{"compound": "In3N2P", "space_group": "Cmc2_1", "system": "Pb atom occupying an In lattice site (site 3 of 3), 1/12 substitution", "method": "DFT (LDA)", "density of electronic states g(E) within roughly 0.4 eV on either side of the Fermi level [states/eV per atom]": 0.119}